{"compound": "Cd2Zn3S2Se3", "space_group": "Imm2", "system": "ε_[010] = -0.75%, uniaxial", "method": "Stillinger-Weber (force field)", "ΔE vs. the undeformed cell [meV atom⁻¹]": 0.377, "uniaxial stress (tension positive) [GPa]": -0.681}
{"compound": "Ag3AuS2", "space_group": "R32", "method": "GGA-PBEsol", "hole eff. mass (directional harmonic avg.) [m_e]": 0.824, "G_VRH [GPa]": 5.97, "Young's modulus (Voigt–Reuss–Hill average) [GPa]": 17.31, "C11 [GPa]": 81.35, "C12 [GPa]": 64.02}
{"compound": "TiIrZnAl", "space_group": "F-43m", "method": "AK13", "hole eff. mass (directional harmonic avg.) [m_e]": 0.667}
{"compound": "TiV2SnS8", "space_group": "P2/m", "method": "r2SCAN+D3(BJ)", "a-axis length [angstrom]": 6.024, "b-axis lattice constant [angstrom]": 3.402, "c-axis length [angstrom]": 11.36, "density [g/cm³]": 3.744, "nearest-neighbor distance averaged over all atoms [angstrom]": 2.406, "interaxial angle β in the conventional cell [°]": 90.37}